First-principles data

Compound, System, Method, Remark, Result
C₂H₅ adsorbed on N(CH₃)₂-precovered Mo(110) with 4.5 N(CH₃)₂ per nm², 1.12 nm² of surface per periodic cell, rev-vdW-DF2, "the layer rearranges into a higher form than its reference, and a lower one may exist", Bader charge on the adsorbate (net) -0.52 e; change in work function due to adsorption -0.14 eV; highest-frequency harmonic mode of the adsorbate 2999 cm-1
AlI₃ on NiAl(110) with mixed Al/Ni termination and a Me-amd precoverage of 3.0 per nm², "1.64 nm² cell, Me-amd: N,N'-dimethylacetamidinate", rev-vdW-DF2, a pose with a barely broken bond is lower; an adsorbed state may be short-lived; it may split as it lands, Bader charge on the adsorbate (net) -0.33 e; change in work function due to adsorption 1.37 eV; highest-frequency harmonic mode of the adsorbate 365 cm-1
"SiHCl₃ adsorbed on the Si-precovered (13.7 nm⁻²), Co/Si-terminated (100) surface of CoSi", 1.17 nm² of surface per periodic cell, rev-vdW-DF2, -, Bader charge on the adsorbate (net) -0.07 e; change in work function due to adsorption 0.17 eV; highest-frequency harmonic mode of the adsorbate 2200 cm-1
CHNC adsorbed on Al/Ru-terminated RuAl(110), -, rev-vdW-DF2, -, Bader charge on the adsorbate (net) -0.79 e; work function change upon adsorption at one adsorbate per 1.01 nm² 0.08 eV; highest-frequency harmonic mode of the adsorbate 2918 cm-1
COOH adsorbate on Ru(10-15) with a preadsorbed chd density of 1.2 nm⁻², "1.69 nm² cell, chd: 1,3-cyclohexadiene", rev-vdW-DF2, -, Bader charge on the adsorbate (net) -0.44 e; change in work function due to adsorption 0.16 eV; highest-frequency harmonic mode of the adsorbate 3544 cm-1
HF adsorbed on Si-terminated tetragonal WSi2(112) precovered with 12.1 F per nm², 1.24 nm² cell, rev-vdW-DF2, the surface itself rearranges; an adsorbed state may be short-lived; the layer has a lower arrangement that the search missed; the search may have missed a lower arrangement of the layer; may include a further rebuilding of the surface, Bader charge on the adsorbate (net) -0.01 e; change in work function due to adsorption -0.05 eV; highest-frequency harmonic mode of the adsorbate 3688 cm-1
IrF₂ on the (100) surface of iridium, -, rev-vdW-DF2, "some starts fell apart, so it may be short-lived", Bader charge on the adsorbate (net) -0.31 e; work function change upon adsorption at one adsorbate per 1.19 nm² 0.85 eV; highest-frequency harmonic mode of the adsorbate 578 cm-1
SiH₃Cl on nickel-terminated δ-Ni₂Si(100) (axes b < a < c) with a pre-existing chlorine coverage of 5.7 atoms per nm², 1.05 nm² of surface per periodic cell, rev-vdW-DF2, "the layer rearranges into a higher form than its reference, and a lower one may exist", Bader charge on the adsorbate (net) 0.09 e; change in work function due to adsorption -0.18 eV; highest-frequency harmonic mode of the adsorbate 2203 cm-1
"TaCl5 adsorbed on fluorinated anatase TiO2(101), with 5.2 terminal F and 5.2 bridging F per nm²", "coverage 0.86 per nm², intact", r²SCAN+rVV10, -, "Bader charge on the adsorbate (net, positive for electron loss) 0.02 e; shift in the local vacuum level above the surface upon adsorption 0.33 eV"
Co(CH2CHCH2)(CO)3 adsorbed on Si-terminated CoSi2(111) precovered with 6.1 Co per nm², 1.49 nm² cell, rev-vdW-DF2, a bond is so stretched that an adsorbate may be little more than its pieces, Bader charge on the adsorbate (net) -0.73 e; change in work function due to adsorption 0.22 eV; highest-frequency harmonic mode of the adsorbate 3117 cm-1
SiH4 adsorbed on Ru/Si-terminated CsCl-type RuSi(110) precovered with 6.2 CO per nm², 0.97 nm² of surface per periodic cell, rev-vdW-DF2, it may split as it lands, Bader charge on the adsorbate (net) 0.08 e; change in work function due to adsorption -0.26 eV; highest-frequency harmonic mode of the adsorbate 2150 cm-1